1. HfMn2Pt9 (No. 123): DFT-HSE06 density of states within about 0.4 eV of the Fermi energy 0.460 states/eV per atom, degree of spin polarisation around E_F 9.50 %, maximum site-projected spin moment 4.379 Bohr magnetons
2. AgCuZnGeTe4 (No. 82): AM05 density of states within about 0.4 eV of the Fermi energy 0.191 states/eV per atom
3. Au4In3Sb (No. 25), Hg atom occupying an Au lattice site (Hg_Au) (next to 2 Au, 3 In and 4 Sb), 6.25% Hg: DFT-PBEsol density of states within about 0.4 eV of the Fermi energy 0.333 states/eV per atom
4. La2AgIr3Ge4 (C222), Mn substituting for Ir (4-fold site), 1 in 9: DFT-PBEsol density of states within about 0.4 eV of the Fermi energy 0.605 states/eV per atom, degree of spin polarisation around E_F -3.59 %, total magnetization of the cell 3.494 Bohr magnetons, maximum site-projected spin moment 3.546 Bohr magnetons
5. TiNiP (No. 62), Pt atom occupying a Ni lattice site (Pt_Ni), 1 in 8: AM05 density of states within about 0.4 eV of the Fermi energy 0.668 states/eV per atom
6. Sr3AlO (No. 221): HSE12 density of states within about 0.4 eV of the Fermi energy 0.548 states/eV per atom, c11 36.24 GPa, c12 46.38 GPa, c44 37.44 GPa
7. Ta3Si5C8 (No. 156), Nb atom occupying a Ta lattice site (Nb_Ta) (site 1 of 3), 11.1% Nb: AM05 density of states within about 0.4 eV of the Fermi energy 0.315 states/eV per atom
8. ScRh2Pt (P4/mmm): DFT-r2SCAN density of states within about 0.4 eV of the Fermi energy 0.802 states/eV per atom
9. Nb2Se3Te (P-6m2), neutral Te-on-Se antisite (site 1 of 3), 36-atom cell: r2SCAN+D3(BJ) density of states within about 0.4 eV of the Fermi energy 0.771 states/eV per atom
10. YNi3Si3 (No. 139), Cu atom occupying a Ni lattice site (Cu_Ni) (5-fold site), 1 in 12: DFT-r2SCAN density of states within about 0.4 eV of the Fermi energy 0.349 states/eV per atom
11. La2Cr2C3 (No. 12): DFT-PBEsol density of states within about 0.4 eV of the Fermi energy 0.682 states/eV per atom
12. PdNi7Ge2Si6 (No. 6), neutral Ge antisite on the Ni site (Ge_Ni) (next to 2 Ni, 2 Pd and 6 Si), 32-atom cell: HSE03 density of states within about 0.4 eV of the Fermi energy 0.279 states/eV per atom
13. Hf2TaNbGe2 (No. 71): DFT-HSE06 density of states within about 0.4 eV of the Fermi energy 0.350 states/eV per atom
14. Mg3Pd4Sb (R-3m): DFT-HSE06 density of states within about 0.4 eV of the Fermi energy 0.224 states/eV per atom
15. L21 ZrCo2Al, Sc atom occupying a Zr lattice site (Sc_Zr), 1 in 8: v2-sregTM density of states within about 0.4 eV of the Fermi energy 0.416 states/eV per atom, degree of spin polarisation around E_F 79.45 %, total magnetization of the cell 7 Bohr magnetons, maximum site-projected spin moment 0.615 Bohr magnetons
16. Sr2Mg4SnGe3 (C222): r2SCAN+SOC (remark: doubtful) density of states within about 0.4 eV of the Fermi energy 0.178 states/eV per atom
17. Ti4C3S (No. 194), N atom occupying a C lattice site (N_C) (site 2 of 2), 5.56% N: r2SCAN+D3(BJ) density of states within about 0.4 eV of the Fermi energy 0.302 states/eV per atom
18. MgTa3B8 (No. 191), Ca atom occupying a Mg lattice site (Ca_Mg), 1 in 4: MVS density of states within about 0.4 eV of the Fermi energy 0.229 states/eV per atom
19. Mo3N2 (No. 166), C atom occupying a N lattice site (C_N), 1 in 14: DFT-HSE06 density of states within about 0.4 eV of the Fermi energy 0.361 states/eV per atom
20. PdNi3Au3In3 (P3m1), neutral Au vacancy (next to 3 Au, 3 In and 5 Ni), 30-atom cell: DFT-r2SCAN density of states within about 0.4 eV of the Fermi energy 0.561 states/eV per atom
21. Pd2AsTe (No. 14): MS-PBEl density of states within about 0.4 eV of the Fermi energy 0.464 states/eV per atom
22. Mg5Zr4 (No. 139): r2SCAN+rVV10 density of states within about 0.4 eV of the Fermi energy 0.739 states/eV per atom
23. Rh3Al (No. 127), neutral Al antisite on the Rh site (Al_Rh) (12-fold site), 32-atom cell: DFT-HSE06 density of states within about 0.4 eV of the Fermi energy 0.504 states/eV per atom
24. Pt2PdNi4 (No. 160), Al atom occupying a Ni lattice site (Al_Ni) (next to 9 Ni and 3 Pd), 6.25% Al: r2SCAN+rVV10 density of states within about 0.4 eV of the Fermi energy 0.812 states/eV per atom, degree of spin polarisation around E_F -54.63 %, total magnetization of the cell 14.35 Bohr magnetons, maximum site-projected spin moment 1.062 Bohr magnetons
25. NbCo3Ni3Al (No. 38), neutral Co-site vacancy (V_Co) (site 2 of 2), 32-atom cell: HSE12s density of states within about 0.4 eV of the Fermi energy 0.305 states/eV per atom, degree of spin polarisation around E_F -11.00 %, total magnetization of the cell 23.27 Bohr magnetons, maximum site-projected spin moment 2.080 Bohr magnetons
26. La4BiAsSe2 (P2/m), Pb substituting for Bi, 16.7% Pb: DFT-PBEsol density of states within about 0.4 eV of the Fermi energy 0.427 states/eV per atom
27. Nb2VMo (No. 216): AM05 density of states within about 0.4 eV of the Fermi energy 1.238 states/eV per atom
28. SrMg6Zn4 (No. 187), Al atom occupying a Mg lattice site (Al_Mg) (12-fold site), 1 in 18: DFT-HSE06 density of states within about 0.4 eV of the Fermi energy 0.317 states/eV per atom
29. Zr3V2C5 (No. 12), N atom occupying a C lattice site (N_C) (next to 3 V and 3 Zr), 1 in 15: DFT-HSE06 density of states within about 0.4 eV of the Fermi energy 0.237 states/eV per atom
30. SrMgAu2Ga2 (C2/m): DFT (LDA) density of states within about 0.4 eV of the Fermi energy 0.356 states/eV per atom
31. Ba2CaRuO6 (Fm-3m): DFT-r2SCAN (remark: not the ground state) density of states within about 0.4 eV of the Fermi energy 0.335 states/eV per atom, degree of spin polarisation around E_F 97.27 %, maximum site-projected spin moment 1.202 Bohr magnetons
32. WTiC2 (No. 157), Mn atom occupying a Ti lattice site (Mn_Ti) (3-fold site), 1 in 9: DFT-HSE06 (remark: doubtful: the cell isn't fully relaxed) density of states within about 0.4 eV of the Fermi energy 0.288 states/eV per atom